Calculated properties

Formula	Space group	Method	Remark	Result
FeLi2O4Sn	C2/c, #15	r²SCAN+U	-	energy above the hull (EAH) 35 meV atom⁻¹; volumetric mass density 5.13 g/cm^3; DFT+SOC formation energy -1.925 eV per atom
NaNiO8S2	C2/m, #12	r²SCAN+U	-	net spin moment 0.08 Bohr magnetons per atom
Al5Ni2Zr	I4/mmm, #139	r²SCAN	-	bare conduction-electron plasma energy Ep 4.20 eV; smallest eigenvalue of the unscreened plasma frequency tensor 2.91 eV; lowest plasmon energy 17.30 eV; solar absorptance αs (opaque) 45 %; light transmittance τv of a 10 nm layer 24 %; width of the hyperbolic region 0.00 eV
Li3ScBr6	C2	r²SCAN+rVV10	-	ΔHf -1.82 eV per atom
IrNb3O12Rb2	R-3m, #166	r²SCAN	-	plasma energy ħω_p 0.79 eV; root-mean-square Fermi velocity 1.12 ×10⁵ m/s; ρ·λ 90.0 ×10⁻¹⁶ Ω m²; smallest principal plasma frequency 0.63 eV; maximum plasma frequency 1.05 eV; ρλ product along the best axis 52.2 ×10⁻¹⁶ Ω m²
TaPdAl2	P4/mmm	r²SCAN	-	bare conduction-electron plasma energy Ep 4.64 eV; smallest eigenvalue of the unscreened plasma frequency tensor 4.42 eV; lowest plasmon energy 17.74 eV; solar absorptance αs (opaque) 43 %; light transmittance τv of a 10 nm layer 22 %; width of the hyperbolic region 0.00 eV
B4CsH16Y	I41/a, #88	r²SCAN	-	rate of change of the band gap with pressure -141 meV/GPa; calculated slope of Eg versus the natural logarithm of volume 1.18 eV; calculated derivative of the smallest direct gap with respect to ln V 1.10 eV; bulk modulus B 8.3 GPa
Hf2MgO5	Cmcm, #63	r²SCAN + SOC	-	spin splitting ΔEVB 0.00 meV; spin-splitting parameter α of the valence band 0.00 eV Å; conduction-band spin splitting Δc 0.00 meV; spin-splitting parameter α of the conduction band 0.00 eV Å
CuFePt2	P4/mmm, #123	r²SCAN	-	mean Bader charge on iron atoms 0.85 e; mean Bader charge on platinum atoms -0.61 e; mean Bader charge on copper atoms 0.36 e
AgGa2	P4/mmm, #123	r²SCAN	metallic, and in good metals electrons carry most of the heat	bulk modulus divided by modulus of rigidity 2.79; longitudinal sound velocity 3.77 km s⁻¹; vt 1.86 km s⁻¹; average elastic wave velocity vm 2.08 km s⁻¹; Debye characteristic temperature 237 K; κ_min 0.61 W/m-K
Ra4SrBr10	I4/m	r²SCAN+rVV10	-	calculated E_gap 4.77 eV
CNb3Ni	Cmcm, #63	r²SCAN	-	resistivity–mean free path product along the worst axis 24.2 ×10⁻¹⁶ Ω m²